Calculated properties

orthorhombic ScPt2Si (scandium platinum silicide) (Cmcm, orthorhombic)
functional: r2SCAN, from the Fermi surface
mean plasma frequency: 3.73 eV